- Tc3GaAl2Si3 (space group Pmmn, no. 59), (001) face: DFT (r2SCAN) work function φ 3.40 eV
- AcTa2O6 (space group P4/mmm, no. 123): r²SCAN+rVV10 crystallographic density D_x 8.93 g/cm^3, decomposition energy ΔE_d (compound minus competing phases) 54 meV/atom, E_coh 7.50 eV atom⁻¹, density of states at the Fermi level 0.19 per eV per atom
- Sc3SbTe2 (space group Immm, no. 71), (105) face: r²SCAN+rVV10 γ_surf 0.70 J/m^2
- Sn8Ge (space group P1, no. 1), temperature: 300: Boltzmann equation in PET-MAD, on a structure that the potential relaxed and DFT didn't proportion of lattice thermal conductivity due to interband phonon tunnelling at room temperature (Boltzmann transport, machine-learned interatomic potential) 1.41 %, 4ph share of the total scattering rate of heat-carrying phonons at room temperature (phonon BTE with an ML potential) 11.4 %, MLIP-BTE mean free path Λ_50 at 50% thermal conductivity accumulation at room temperature 272.4 nm, MLIP lattice thermal conductivity in the a direction at room temperature from the phonon BTE 6.94 W m-1 K-1, lattice thermal conductivity κ_b at room temperature from BTE calculations with an ML potential 6.87 W m-1 K-1, c-axis lattice thermal conductivity at room temperature from the Boltzmann transport equation with a machine-learned potential 6.66 W m-1 K-1
- NiP2 (space group Pnnm, no. 58): DFT (r2SCAN) ρ_ph(300 K) along the best-conducting direction (r2SCAN) 15.42 μΩ·cm, resistivity anisotropy ρ_max/ρ_min (r2SCAN) 1.36, electrical resistivity due to phonon scattering at 77 K, calculated with Ziman's formula and the r2SCAN functional 1.42 μΩ·cm, phonon-limited (1/ρ)(dρ/dT) at room temperature 0.429 % per K, Drude relaxation time at room temperature (r2SCAN) 41.3 fs, plasma energy ħω_p (r2SCAN) 2.58 eV
- CaBeBCN (space group Fmmm, no. 69): DFT (r2SCAN) crystallographic density D_x 2.69 g/cm^3, decomposition energy ΔE_d (compound minus competing phases) 73 meV/atom, E_coh 5.67 eV atom⁻¹
- CuMg5O6 (space group C2, no. 5): r²SCAN+U (remark: the magnetic order is undecided) net magnetization 0.03 Bohr magnetons per atom
- Be3TeSe2 (space group Cc): a fit to the RPA's screening (on r²SCAN's bands) range-separation parameter μ 1.25 Å⁻¹